Computed values

hydroxylated rutile SnO2(110), with 4.7 terminal OH and 4.7 bridging OH per nm², after adsorbing 6.2 HCl per nm², removal of one surface atom as H2O(g), cell area 1.29 nm²; r2SCAN+rVV10 (remark: not checked against measurements; an upper bound; sensitive to the slab's thickness); removal energy (at the easiest site found, with any ligands taken from the surface): 1.16 eV
Ge(100)-p(2×2) + 6.3 HCl/nm², adsorbed on the bare buckled-dimer surface, removal of one surface atom as GeCl4(g), cell area 1.28 nm²; rev-vdW-DF2//r2SCAN+rVV10 (remark: not checked against measurements; a rebuilt layer, which a real surface needn't reach; an upper bound); removal energy (at the easiest site found, with any ligands taken from the surface): 2.08 eV